DFT results

HSE06 gives Ga-site Hf near the a-HfO<sub>2</sub>/a-InGaZnO<sub>4</sub> interface (within non-crystalline InGaZnO<sub>4</sub>, 2.9 Å from interface no. 1) (remark: one site in one model; shallow levels aren't counted) a stable charge state q for any E<sub>F</sub> in the a-InGaZnO<sub>4</sub> gap of 1 e.
HSE06 predicts that an O vacancy with added 2 H near the interface of amorphous SiO2 on amorphous InGaZnO4 (model 2) (1.2 Å into the amorphous InGaZnO4 from interface 1) (remark: one site in one model; shallow levels aren't counted; the passivant doesn't stay bonded at the defect; the defect moves or rebonds away from this site) has a stable charge state q for any E<sub>F</sub> in the a-InGaZnO<sub>4</sub> gap of 4 e.
TASK gives missing O atom near the interface of amorphous Al<sub>2</sub>O<sub>3</sub> with amorphous InGaZnO<sub>4</sub> (within non-crystalline Al<sub>2</sub>O<sub>3</sub>, 5.1 Å from interface no. 2) (remark: one site in one model; shallow levels aren't counted; includes a wider rearrangement of the stack; a lower structure may be missing) a stable charge state q for any E<sub>F</sub> in the a-InGaZnO<sub>4</sub> gap of 2 e.